At the r2SCAN with HSE06's shift level, Ge$_{41}$Se$_{32}$Te$_{27}$ glass (remark: a learned potential made the glass; this method failed a lab check: Tauc gap, between like materials) shows a calculated Tauc optical gap of 0.610 eV.
According to r2SCAN with HSE06's shift, B$_{2}$O$_{3}$-SiO$_{2}$-SrO glass (molar ratio 53.8:36.9:9.2) (remark: a learned potential made the glass) has a calculated Tauc optical gap of 7.44 eV and a refractive index (633 nm) of 1.498.